Simulation summary

LAK predicts that a (001) film of calcium bromide (t ≈ 11 Å, outermost Ca atoms replaced with Pb) has a theoretical direct gap E<sub>g</sub>,dir of 3.536 eV. PBE gives the (110) zinc blende silicon carbide surface (d<sub>slab</sub> = 7.8 Å, hydrogen termination) a theoretical direct gap E<sub>g</sub>,dir of 2.191 eV. In the lab, bulk SiC (cubic, F-43m) shows a smallest direct gap of 6.0 eV (300 K). HSE06@PBE predicts that orthorhombic In<sub>2</sub>BrI (Amm2) has a theoretical direct gap E<sub>g</sub>,dir of 1.642 eV. HSE06 predicts that trigonal InGaSe<sub>2</sub> (P-3m1) has a theoretical direct gap E<sub>g</sub>,dir of 1.241 eV. GLLB-SC gives the (110) surface of zinc-blende GaP (F-43m) (11.7 Å film) a theoretical direct gap E<sub>g</sub>,dir of 2.661 eV. As measured, bulk GaP (F-43m) has a smallest direct gap of 2.88 eV (0 K, optical absorption). HSE06@PBE gives the (111) alpha-calcium fluoride surface (t<sub>film</sub> = 6.4 Å) a theoretical direct gap E<sub>g</sub>,dir of 8.761 eV. In experiments on bulk CaF2 (fluorite, Fm-3m), the smallest direct gap is 11.7 eV (single crystal, Γ15-Γ1 interband transition, above exciton peak, reflection spectra). r²SCAN+rVV10 gives orthorhombic disilicon dinitride oxide (Cmc2<sub>1</sub>) a theoretical direct gap E<sub>g</sub>,dir of 5.576 eV. PBEsol predicts that the (11-20) rhombohedral CdHgSTe surface (R3m) (t<sub>film</sub> = 4.4 Å) has a theoretical direct gap E<sub>g</sub>,dir of 1.563 eV.